r²SCAN predicts that CsAuBr2 (C2/m) has a volume per atom of 57 Å³ per atom.
HSE12s predicts that TiAu3In2 (P4/mmm, tetragonal) has a N(E) within ~0.2 eV of EF of 0.295 states/eV per atom, a spin polarization near the Fermi level of 16.50 % and a largest atomic spin magnetic moment of 1.024 Bohr magnetons.